Simulation summary

Crystal, Space group, Theory, Computed lowest direct bandgap [eV], Bandgap calculated with spin–orbit coupling (SOC) [eV], Computed lowest direct energy gap with spin–orbit effects [eV]
Ca2Bi2O5, "P2_1/c, #14", hybrid DFT (HSE06), 2.89, 2.74, 2.74